DFT results

1. KLa2Pa2As5 (space group R-3m): GGA-PBE ρ 6.68 g/cm^3, energy above the convex hull of competing phases 5 meV atom⁻¹, crystal binding energy relative to isolated atoms 4.96 eV/atom, D(E_F) 0.95 per eV per atom
2. Li2BaCaH6 (space group Cm): HSE theoretical energy gap 3.08 eV
3. monoclinic Al2SnSe4 (space group No. 5): vdW-DF-cx magnetization M 0.00 μB per atom
4. tetragonal Mg4Cu3As4 (001) (space group No. 111): the study of adsorption in HSE06 (starting from r2SCAN's structures) H adsorption energy (HSE06) 0.07 eV